NdSm2Ta3O12 (P2/c) / r2SCAN, of the electrons alone, at long wavelengths / birefringence 0.109 / index of refraction 2.081
SrTa2O6 (Aea2) / HSE06, of the electrons alone, at long wavelengths / birefringence 0.065 / index of refraction 1.931
ScAlO3 (R3c) / r2SCAN, of the electrons alone, at long wavelengths / birefringence 0.058 / index of refraction 1.976
Gd2Hf2O7 (Fd-3m) / HSE06, on the structure from r2SCAN, of the electrons alone, at long wavelengths / birefringence 0.000 / index of refraction 2.014
Y3BiO6 (P-1) / r2SCAN, of the electrons alone, at long wavelengths / birefringence 0.086 / index of refraction 2.036
Ba3ZnO4 (R-3c) / r2SCAN, of the electrons alone, at long wavelengths / birefringence 0.037 / index of refraction 1.994
Gd2ScGaO6 (P21/c) / HSE06, of the electrons alone, at long wavelengths / birefringence 0.039 / index of refraction 2.047
BaMoO4 (Pna21) / r2SCAN+U, of the electrons alone, at long wavelengths / birefringence 0.028 / index of refraction 1.805
LaSc(BO3)2 (P2_1) / r2SCAN, of the electrons alone, at long wavelengths / birefringence 0.108 / index of refraction 1.923
NdTbGaAlO6 (P21) / HSE06, of the electrons alone, at long wavelengths / birefringence 0.030 / index of refraction 1.997
Nd2MgGeO6 (P21/c) / HSE06, of the electrons alone, at long wavelengths / birefringence 0.036 / index of refraction 1.998
CeTh7O16 (R-3m) / r2SCAN, of the electrons alone, at long wavelengths / birefringence 0.018 / index of refraction 2.191